formula & space group & theory & mean distance from Ba to its 10 nearest neighbours [Å] & mean distance from Sr to its 10 nearest neighbours [Å] \\
\hline
La2SrBaI10 & C2 & r²SCAN & 3.779 & 3.740 \\